Calculated properties

C8H14CaCl2N6O4 (No. 2); r²SCAN+SOC; magnitude of the valence-band spin splitting 0.00 meV; linear-in-k valence-band spin-splitting parameter 0.00 eV Å; conduction-band spin splitting 0.00 meV; conduction-band spin-splitting coefficient α 0.00 eV Å
SrPd2InGa (No. 129); r2SCAN; zz component of the Sr electric-field-gradient tensor in its principal axis system 1.67 ×10²¹ V/m²; EFG asymmetry (Sr) 0.00; Sr NQCC (absolute value) 12.3 MHz; highest pure quadrupole resonance frequency of strontium 2.05 MHz; zz component of the In electric-field-gradient tensor in its principal axis system -3.47 ×10²¹ V/m²; EFG asymmetry (In) 0.00
Sn5AsSe4 (No. 87), 119Sn Mössbauer spectrum; r²SCAN+rVV10; average isomer shift relative to CaSnO3 or SnO2 3.39 mm/s
double perovskite Sr2YBiO6; r2SCAN; E_hull 0.0 meV/atom; cohesive energy per atom 5.37 eV per atom; theoretical density 6.37 g cm⁻³; DFT+SOC formation energy -2.623 eV per atom
Ba2AgGa3Ge4 (No. 115); r2SCAN; worst-axis ρ0λ 118 ×10⁻¹⁶ Ω m²
LaV(PO4)2 (No. 5); r²SCAN+U; average Bader volume per La atom 18.9 Å3; average Bader volume per V atom 8.0 Å3; average Bader volume per P atom 2.8 Å3; average Bader volume per O atom 14.8 Å3
CaZn(SO4)2 (No. 12); r2SCAN; electron density-of-states effective mass 0.55 m_e; effective density of states in the conduction band at room temperature 1e+19 cm⁻³; spacing of the two lowest CBs 1.22 eV; effective mass of holes 2.8 m_e; mdh* 3.8 m_e; hole effective density of states (Nv) at room temperature 1.9e+20 cm⁻³
NaPb2OsO6 (No. 14), 189Os Mössbauer spectrum; r2SCAN; Os Mössbauer isomer shift with respect to the ¹⁸⁹Ir source -1.51 mm/s